Formula  Symmetry  Functional  Remark  Maximum zone-center phonon frequency (no LO-TO splitting) [cm⁻¹]
α-neodymium metaborate  -  DFT (r2SCAN)  without LO-TO splitting  1440
monoclinic Ba3Er2Cu2PtO10  #12  DFT (r2SCAN)  without LO-TO splitting  638
tetragonal AgCu2PSe4  #121  DFT (r2SCAN)  without LO-TO splitting  365
tetragonal Zr2FePdSb2  #122  DFT (r2SCAN)  without LO-TO splitting  247